Calculated properties

Compound; Space group; Case; Functional; Remark; Result
rhombohedral Tc4Ti2Sc; R-3m, #166; (11-23) surface plane; r2SCAN; -; work function φ 3.79 eV
trigonal Pm2O3 (promethium(III) oxide); P-3m1, #164; -; r2SCAN; 4f moments left out; net spin moment 0.00 μ_B/atom
orthorhombic Pt3NiCo2; Cmmm, #65; (132) surface plane; r2SCAN; -; work function φ 5.04 eV
cubic BeZn7Se8; F-43m, #216; -; HSE06; -; calculated band gap with SOC 2.58 eV
triclinic GaC2H6TeI; P1, #1; Zn_Ga; r²SCAN+rVV10, against HSE06's band edges; -; "acceptor level above the VBM 0.67 eV; distance of the deepest charge transition level from the closer band edge 0.67 eV; peak position of the acceptor luminescence band 1.25 eV; classical carrier capture barrier ΔEb 2.36 eV"
orthorhombic Pd2MgAs; Pnma, #62; (011) surface plane; r2SCAN; perhaps lowered by a distortion; surface energy γ 0.91 J/m²
tetragonal Os4Ca2BaSi4; I4mm, #107; -; r2SCAN; -; enthalpy of formation -0.52 eV atom⁻¹
monoclinic AlPdF5; C2/c, #15; -; HSE06; -; calculated electronic band gap 3.79 eV